Simulation summary

Formula	Theory	d_min(H–first shell) [Å]	Maximum first-shell bond length around hydrogen [Å]
β1-divanadium hydride	GGA-PBE	1.799	1.799